Computed values

| Compound | Symmetry | Case | Method | Remark | Result |
|---|---|---|---|---|---|
| tetragonal Ru-Co-Ni-Al compound Ru$_{3}$CoNi$_{2}$Al$_{6}$ | #139 | neutral Al-on-Ru antisite (AlRu) (site 2 of 2), 24-atom supercell | r2SCAN | - | average outward breathing displacement of the defect's nearest neighbours 0.072 Å; maximum host-atom displacement Δr$_{max}$ 0.072 Å |
| ordered W$_{0.5}$Mo$_{0.5}$Te$_{0.5}$SSe$_{0.5}$ | - | 2D slab | r2SCAN | - | ⟨d$_{NN}$⟩ 2.483 Å; separation of the outermost nuclei along the surface normal 3.432 Å; a 3.305 Å; unit-cell edge length b 5.718 Å; avg. distance from S to its 3 NNs 2.424 Å; avg. distance from Te to its 3 NNs 2.708 Å |
| hexagonal SrTa$_{4}$O$_{11}$ (strontium tantalum oxide) | #182 | Au atom occupying a Ta lattice site (AuTa) (site 1 of 2), substitution level 1/8 | optPBE-vdW | - | substitution energy E$_{sub}$ 11.96 eV |
| tetragonal La-Ir-Pd-Al compound La$_{2}$Ir$_{3}$PdAl$_{4}$ | #115 | Pt atom occupying a Pd lattice site (PtPd), substitution level 1/4 | HSE06 | - | electronic density of states near the Fermi level (within about 0.4 eV) 0.488 states/eV per atom |
| Mg2Zn6S7Se | Cm | neutral Mg vacancy (site 1 of 2), 32-atom cell | r2SCAN | doubtful: the moment doesn't fit the electron count, so bands are partly filled on this k-mesh | net spin magnetic moment per cell 1.87 Bohr magnetons; maximum atom-resolved spin moment 0.381 Bohr magnetons |
| orthorhombic BaPd$_{3}$Ge (barium palladium germanide) | #74 | Au atom occupying a Pd lattice site (AuPd) (site 2 of 2), substitution level 1/18 | r2SCAN+SOC | - | electronic density of states near the Fermi level (within about 0.4 eV) 0.403 states/eV per atom |
| AgNCO | P21/m | Pb substituting for Ag, 1 in 8 | r2SCAN+rVV10 | - | substitution energy E$_{sub}$ 0.35 eV |
| tetragonal Al$_{4}$NPAs$_{2}$ | #121 | - | PBEsol | - | elastic stiffness constant C$_{44}$ 65.50 GPa; highest Γ-point phonon frequency of the simulation cell 563.7 cm-1; ν (Hill average) 0.280; calculated Vickers hardness (empirical relation) 7.534 GPa; isotropic aggregate V$_{P}$ 6.904 km/s; transverse elastic wave velocity in the polycrystal 3.819 km/s |